DFT results

Ge (Ia-3, #206), at a pressure of 1 GPa by DFT-PBEsol => near-Fermi-level density of states (DOS, window half-width ≈ 0.2 eV) 0.192 states/eV per atom
TiHfO4 (Cmmm, #65) by DFT-PBEsol => calculated E_g^dir 2.213 eV
MgB2 (P6/mmm, #191), lattice parameters set to HoB2 values by MACE-MPA-0 (machine-learned potential) => C44 28.94 GPa, Voigt-Reuss-Hill Poisson ratio ν_VRH 0.172, isotropic aggregate V_P 8.442 km s⁻¹, v_t (polycrystal) 5.312 km s⁻¹, Debye temperature from elastic constants 767.0 K [experiment: unstrained MgB2 (AlB2 type, P6/mmm): Debye temperature = 750 K (calorimetric, specific heat)]
TaW7 (C2/m, #12) by RPBE => near-Fermi-level density of states (DOS, window half-width ≈ 0.2 eV) 0.390 states/eV per atom